IrAl$_{3}$ (No. 194)
functional: Meep, on r2SCAN
dense-line contrast of the mask: 93.0 %
mask-induced best-focus difference between two pitches: 5.7 nm